Computed values

formula & symmetry & case & theory & result \\
\hline
cubic Mo$_{2}$O$_{3}$ & Ia$\bar{3}$, #206 & - & r2SCAN+U & total magnetic moment per atom 0.0 μ_B/atom \\
tetragonal Ti$_{4}$Al$_{2}$Te & P4/nmm, #129 & - & r2SCAN & maximum atomic magnetic moment μ$_{max}$ 0.88 Bohr magnetons; μ$_{0M}$ 0.00 T; Fermi-level spin polarization magnitude 0.00 %; energy of the lowest non-ferromagnetic order relative to the ferromagnetic state -37 meV per magnetic atom \\
Hf2N2Po & P63/mmc & - & r2SCAN & ρ$_{calc}$ 11.61 g/cm3; energy above the lowest-energy combination of other phases 58 meV atom⁻¹; cohesive energy 6.38 eV/atom; density of states at the Fermi level 0.16 per eV per atom \\
Hf7RuO16 & P1 & - & HSE06 & calculated E$_{g}$^SOC 2.30 eV \\
tetragonal HfNi$_{4}$As$_{2}$ & P4$_{2}$/mnm, #136 & (211) surface, no spin & r2SCAN & WF 4.6 eV \\
triclinic V$_{2}$W$_{2}$MoO$_{14}$ & P1, #1 & - & r2SCAN+D4 & E$_{form}$ -2.3 eV/atom \\
Zn2Sn3Ta2O13 & P-1 & (101) surface & r2SCAN & VBM depth below vacuum 7.1 eV \\
Zn4TiMo3O12 & Cm & - & r2SCAN & total magnetic moment per atom 0.0 μ_B/atom \\
LaAc2GaN3 & P21 & - & PBEsol & bulk modulus B$_{0}$ 103 GPa \\
trigonal Cu$_{2}$Al$_{3}$ & P$\bar{3}$m1, #164 & (01$\bar{1}$1) surface & r2SCAN & WF 4.2 eV \\
orthorhombic Pd$_{3}$Au$_{3}$Zn$_{2}$Al$_{4}$ & Immm, #71 & - & r2SCAN & total magnetic moment per atom 0.0 μ_B/atom \\
tetragonal LiNiCuZnSb$_{2}$ & P4/nmm, #129 & - & r2SCAN+rVV10 & calculated E$_{gap}$ 0.0 eV \\